Simulation summary

compound, space group, functional, result
Eu3MgTa2O9, P-3m1, r2SCAN meta-GGA, site-resolved magnetic moment (Ta) 0.03 μ_B
Ba5Os3O15Cl, P63cm, r2SCAN meta-GGA, site-resolved magnetic moment (Os) 0.34 μ_B
HfCoRhCu, Pmmm, r2SCAN meta-GGA, site-resolved magnetic moment (Hf) -0.15 μ_B; site-resolved magnetic moment (Co) 1.18 μ_B; site-resolved magnetic moment (Rh) 0.09 μ_B
YHgTc2O8, P-3m1, r2SCAN+rVV10, site-resolved magnetic moment (Tc) 0.20 μ_B
LiAgPuBr6, P-31c, r2SCAN+U, site-resolved magnetic moment (Pu) 4.08 μ_B; site-resolved magnetic moment (Br) -0.04 μ_B
Ba2Mg2Ag, C2/c, r2SCAN meta-GGA, site-resolved magnetic moment (Ba) 0.07 μ_B
NiRh2Ir2, Immm, r2SCAN meta-GGA, site-resolved magnetic moment (Ni) 0.30 μ_B; site-resolved magnetic moment (Ir) 0.07 μ_B
RbNpAu2Sb2, P-3m1, r2SCAN+rVV10, site-resolved magnetic moment (Np) 3.85 μ_B
CsBiCuCl6, C2, r2SCAN+rVV10, site-resolved magnetic moment (Cu) 0.59 μ_B
Cu2MgMnS4, I-42m, r2SCAN meta-GGA, site-resolved magnetic moment (Cu) -0.28 μ_B; site-resolved magnetic moment (Mn) 3.62 μ_B; site-resolved magnetic moment (S) -0.10 μ_B
Zr2Mn2In, Cmmm, r2SCAN meta-GGA, site-resolved magnetic moment (Zr) -0.05 μ_B; site-resolved magnetic moment (Mn) 3.77 μ_B
NaBa3Os2O9, P63/mmc, r2SCAN meta-GGA, site-resolved magnetic moment (Os) 0.63 μ_B